DFT results

a free-standing (101) film of 8 cation layers cut from polar orthorhombic (Pca21) Hf0.5Zr0.5O2, polar axis c, Hf and Zr in alternate planes, with 1 × (O replaced by N on the positive face and O replaced by F on the negative face) per 37 Å² cell; r²SCAN+rVV10 (remark: not checked against measurements); surface energy γ (mean of both faces, relative to the crystal and free HF and NH3 and H2O at 0 K): 2.2 J/m2; energy relative to the bulk monoclinic (P21/c) phase and free HF and NH3 and H2O at 0 K: 658.3 meV per cation; E_rel of the parent crystal (reference: bulk monoclinic P21/c): 38.7 meV per cation; energy change from the bare film (per pair of charges put on the faces, taking up HF and NH3 and giving off H2O, negative if favorable): -0.226 eV; ΔE_vac (P+ surface minus P− surface): -0.63 eV; change in ionization potential relative to the bare film (from the bulk VBM, averaged over both surfaces): 0.46 eV
free-standing (100) slab of cubic (Fm-3m) HfO2 with 8 cation layers, uncovered surfaces, symmetry kept fixed; LDA on r²SCAN+rVV10 geometries (remark: not checked against measurements; keeps its phase only while its symmetry is held); surface energy γ (mean of both faces): 2.8 J/m2; total energy relative to the bulk m-phase (P21/c): 712.5 meV per cation; abs(E_vac(top face) − E_vac(bottom face)): 0.00 eV
free-standing ZrO2 slab (parent phase: tetragonal P42/nmc, orientation: (110), cation layers: 5), indices based on a 3.6 × 3.6 × 5.2 Å unit cell, bare surfaces, symmetry preserved; LDA on r²SCAN+rVV10 geometries (remark: not checked against measurements; keeps its phase only while its symmetry is held); surface energy γ (mean of both faces): 2.2 J/m2; total energy relative to the bulk m-phase (P21/c): 789.1 meV per cation; abs(E_vac(top face) − E_vac(bottom face)): 0.00 eV
free-standing β-Ga2O3 (100) slab (C2/m phase) with 6 cation layers, indexed on a 12.2 × 3.0 × 5.8 Å cell, 2×1 cell, with 2 × (O replaced by 2 F) on each face per 35 Å² cell; r²SCAN on r²SCAN+rVV10 geometries (remark: not checked against measurements); surface energy γ (mean of both faces, relative to the crystal and free HF and H2O at 0 K): 0.2 J/m2; energy relative to the bulk β (C2/m) phase and free HF and H2O at 0 K: 32.0 meV per cation; ΔE per O → 2 F exchange vs. the bare slab (HF in, H2O out, negative if favorable): -0.552 eV; abs(E_vac(top face) − E_vac(bottom face)): 0.00 eV
cubic iridium(331) in Fm-3m, vicinal to (111), no surface reconstruction; GGA-PBEsol (remark: not checked against measurements); surface energy γ: 3.2 J/m2
nickel disilicide(132), fluorite structure, unreconstructed, vicinal to (111), terraces terminated by a complete Si-Ni-Si trilayer, third most stable edge termination in PBEsol at mid-range chemical potentials, lowest-coordinated atom 4-fold Ni, Si deficit of 1 per period relative to bulk plus terraces; GGA-PBEsol (remark: not checked against measurements); surface energy γ (chemical potentials midway between the pure elements' limits): 1.5 J/m2
cobalt disilicide(331), fluorite structure, unreconstructed, vicinal to (111), terraces terminated by a complete Si-Co-Si trilayer, third most stable edge termination in PBEsol at mid-range chemical potentials, lowest-coordinated atom 4-fold Co, Si deficit of 1 per period relative to bulk plus terraces; GGA-PBEsol (remark: not checked against measurements); surface energy γ (chemical potentials midway between the pure elements' limits): 2.5 J/m2
unsupported (110) slab of rutile TiO2 (space group P42/mnm) containing 4 cation layers, 2×1 supercell, 2 NH3 adsorbed on each surface per 38 Å² cell; PBEsol on r²SCAN+rVV10 geometries (remark: not checked against measurements); surface energy γ (mean of both faces, relative to the crystal and free NH3 at 0 K): -0.1 J/m2; binding energy per adsorbed NH3 relative to the pristine film (negative for favorable binding): -0.720 eV
PtSi in Pnma, (102) surface, outer planes as cut: Pt/Si/Pt/Pt at depths of 0.0/0.1/0.7/1.3 Å, axes: 5.7 × 3.6 × 6.0 Å; optB88-vdW//rev-vdW-DF2 (remark: not checked against measurements); surface energy γ (at mid-range chemical potentials): 2.1 J/m2
Pd2Si in P-62m, (10-10) surface, outer planes as cut: Pd2Si/Pd/Si/Pd at depths of 0.0/1.5/1.9/2.2 Å; RPBE//rev-vdW-DF2 (remark: not checked against measurements); surface energy γ: 1.2 J/m2
isolated Al2O3(100) slab of 3 cation layers built from the θ phase (C2/m), indexing cell: 11.8 × 2.9 × 5.6 Å, adsorbates: none; PBEsol on r²SCAN+rVV10 geometries (remark: not checked against measurements); surface energy γ (mean of both faces): 1.1 J/m2; energy relative to the bulk α (corundum, R-3c) phase: 453.4 meV per cation; energy of the crystal that it was cut from relative to the bulk α (corundum, R-3c) phase: 94.7 meV per cation; abs(E_vac(top face) − E_vac(bottom face)): 2.48 eV
cubic aluminum(465) in Fm-3m, vicinal to (111), no surface reconstruction; r²SCAN+rVV10 on rescaled PBEsol geometries (remark: not checked against measurements); surface energy γ: 1.2 J/m2; vs experiment: Al (Fm-3m): mean surface energy 0.98 J/m² (solid-vapor surface)